a mean-field microkinetic model on r2SCAN+rVV10//rev-vdW-DF2 (worse than guessing on published processes) run on thermal ALD of NiSi with an allylcyclopentadienylnickel half-cycle followed by a SiH2Cl2 half-cycle on Ni/Si-terminated NiSi(010), axis setting b < a < c, doses: 10 Pa for 2 s then 100 Pa for 10 s, with 5 s purges (remark: this model missed its lab check; growth from the precursor alone may be false; the precursor already loosens a ligand as it lands; the model has no sink for the precursor's carbon, so any that stays limits growth; some by-products' volatility is assumed; saturation is unsure, as dense layers rebuild the surface; no growth of NiSi, with solid C favoured; that may be false, as this functional puts deposition too far uphill) finished: net growth per cycle (GPC) of Ni at 200 °C = 0.12 atoms/nm², net growth per cycle (GPC) of Si at 200 °C = 0.24 atoms/nm²
a mean-field microkinetic model on RPBE//rev-vdW-DF2 (worse than guessing on published processes) run on thermal ALD of Ni onto the Ni(111) surface, Ni(CH2CHCH2)Cp pulse then HCHO pulse, doses: 10 Pa for 2 s then 100 Pa for 10 s, with 5 s purges (remark: this model missed its lab check; the model has no sink for the precursor's carbon, so any that stays limits growth; no growth of Ni; that may be false, as this functional puts deposition too far uphill) finished: net growth per cycle (GPC) of Ni at 200 °C = 0.00 atoms/nm², net growth per cycle (GPC) of Ni at 300 °C = 0.00 atoms/nm², net growth per cycle (GPC) of Ni at 400 °C = 0.00 atoms/nm²